{"formula": "modderite (cobalt monoarsenide)", "xc": "r2SCAN", "formation energy [eV per atom]": -0.20, "experimental value": "formation enthalpy = -56.9 kJ/mol"}